Computed values

At the r2SCAN level, Zr2Cs2O5 (C2/m) shows a formation enthalpy of -2.99 eV/atom.
According to r2SCAN+rVV10, SnPbSrF6 (P-1) has a formation enthalpy of -3.08 eV/atom.